amorphous InGaZnO4 cooled from the melt at 270 K/ps, O atom (bonded to 1 In and 2 Ga; 1.62 Å from the defect) at interstitial H (charge -1; as a hydroxyl; nearest metals Zn at 2.5 Å, Ga at 2.6 Å, Zn at 2.6 Å, Ga at 2.8 Å and In at 2.8 Å); r2SCAN (remark: such values missed their lab check; a learned potential made the glass; it may ionize in a larger cell; metals trap two of the electrons, and in HSE06 such forms are almost never as stable as charge +1); ¹⁷O quadrupole coupling constant (C_Q) 3.64 MHz; asymmetry parameter η of the electric field gradient tensor 0.59